DFT results

We ran mBJ on In2AlGa3N6 (P31m) (ε_[1-100] = +3%, uniaxial) and found that its m_e* is 0.22 m_0.

We ran r²SCAN+rVV10 on ZrWO5 (C2) (C2 order) (remark: doubtful) and found that its m_e* is 0.48 m_0.